Simulation summary

## MnCoRu14 (space group P4/mmm)
DFT-r2SCAN results
ρ: 11.86 g/cm³
energy above the convex hull of competing phases: 160 meV per atom
atomization energy per atom: 5.87 eV per atom
total density of states (TDOS) at E_F: 1.02 per eV per atom

## Ta8Pb6O25 (space group C2)
DFT-HSE06 results
calculated energy band gap: 0.86 eV

## double perovskite TaCrSr2O6, (100) surface
r²SCAN+U results
surface energy: 1.40 J m⁻²

## AlNaP2S6 (space group Fdd2)
DFT-r2SCAN results
DOS effective mass of electrons m_de: 1.44 m_0
valence-band DOS effective mass: 8.12 m_0
smallest vertical gap to the next band up among states near the conduction band edge: 0.69 eV
electron effective mass in the lightest direction: 0.38 m_0
maximum directional electron effective mass: 3.17 m_0
energy of the lowest opposite-spin conduction state above the conduction band minimum: 0.00 eV

## Sr2GeO4 (strontium orthogermanate) (space group P21/c), (011) surface
DFT-r2SCAN results
surface energy: 0.91 J m⁻²

## LuNaTe2 (space group R-3m), (0001) surface
r²SCAN+rVV10 results
surface energy: 0.50 J m⁻²

## Au2Cu3 (space group P4/m)
DFT-r2SCAN results
modulus of rigidity: 35 GPa
Young's modulus: 97 GPa

## SrNi2P2O8 (space group P-1)
r²SCAN+U results
enthalpy of formation: -2.42 eV per atom

## Al16Ag16Te7Se24S (space group C2)
HSEsol results
calculated energy band gap: 2.13 eV

## AgBiS (space group Pnma)
r²SCAN+rVV10 results
ρ: 6.99 g/cm³
energy above the convex hull of competing phases: 175 meV per atom
atomization energy per atom: 3.01 eV per atom

## Pd5Se2 (space group C2/c)
r²SCAN+rVV10 results
magnetic moment per atom: 0.00 μB/atom

## Hf2NbC2 (space group C2/c), interstitial Cl
DFT-r2SCAN results
single-atom chlorine binding energy in the host: 0.70 eV
volume occupied by a single inserted Cl atom: 11.0 Å3
M_tot(host cell + one Cl atom) − M_tot(host cell): 0.00 Bohr magnetons

## TaZr2C3 (space group I4/mmm), H_i
DFT-r2SCAN results
M_tot(host cell + one H atom) − M_tot(host cell): 0.00 Bohr magnetons

## Cu2InBSe4 (space group I-4)
DFT-r2SCAN results
ρ: 5.73 g/cm³
energy above the convex hull of competing phases: 51 meV per atom
atomization energy per atom: 3.66 eV per atom

## CaTi11B24 (space group R-3m)
DFT-r2SCAN results
magnetic moment per atom: 0.00 μB/atom

## Mn2Ti3O8 (space group C2/m), (31-1) surface
DFT-r2SCAN results
surface energy: 0.77 J m⁻²

## Ga2Mo2Nb (space group P4/mbm)
r²SCAN+rVV10 results
magnetic moment per atom: 0.00 μB/atom

## Zn3Ga2Ge3N8 (space group P-4)
DFT-r2SCAN results
average volume per atom: 11.3 Å³ per atom

## Al4Ru (space group P-421c), (101) surface, slab: large
the study of adsorption in BEEF-vdW (on RPBE's structures) results
standard deviation of the oxygen adsorption energy over the BEEF-vdW ensemble: 0.45 eV

## DyTb (space group P-6m2), (0001) surface
RPBE results
N adsorption energy (RPBE): -2.59 eV

## MnGe23O48 (space group C2)
r²SCANh results
ρ: 4.23 g/cm³
energy above the convex hull of competing phases: 80 meV per atom

## SnMgSr (space group Pnma), (101) surface
RPBE results
H adsorption energy (RPBE): -0.66 eV
S adsorption energy (RPBE): -2.52 eV
DFT-RPBE ΔΔE_ads(H − S): 1.86 eV

## Heusler GaNbNi2
DFT-r2SCAN results
ρ: 8.90 g/cm³
energy above the convex hull of competing phases: 44 meV per atom
atomization energy per atom: 4.98 eV per atom
total density of states (TDOS) at E_F: 0.52 per eV per atom

## chalcopyrite lithium gallium ditelluride (space group I-42d)
DD-r²SCANH with spin-orbit coupling results
calculated energy band gap: 2.56 eV
observed: band gap = 2.41 eV (chalcopyrite, single crystal, 298 K)